Computed values

monoclinic hafnium dioxide, Sc–W complex (Sc_Hf–W_Hf); HSE06 (remark: the host may rearrange around Sc_Hf(+1)); association energy (Fermi level at the host's own trapped hole's level, isolated defects minus complex) 0.01 eV
rutile SnO2 (P42/mnm), N on O's site next to Sb on Sn's site; r2SCAN; association energy (N_O^0 + Sb_Sn^+1 → (N_O–Sb_Sn)^+1, isolated defects minus complex) 0.11 eV; association energy (N_O^-1 + Sb_Sn^+1 → (N_O–Sb_Sn)^0, isolated defects minus complex) 0.82 eV
zincite (zinc(II) oxide), Al–vacancy complex (Al_Zn–V_Zn); HSE06; association energy (Fermi energy at the valence band edge, isolated defects minus complex) 0.12 eV; association energy (Fermi energy at mid-gap, isolated defects minus complex) 1.14 eV; association energy (Fermi energy at the conduction band edge, isolated defects minus complex) 1.14 eV; association energy (neutral pair from neutral constituents, isolated defects minus complex) 2.60 eV
4H-SiC (P63mc), O on C's site next to O on C's site; r2SCAN; association energy (O_C^+1 + O_C^+1 → (O_C–O_C)^+2, isolated defects minus complex) 1.27 eV; association energy (O_C^0 + O_C^0 → (O_C–O_C)^0, isolated defects minus complex) 1.32 eV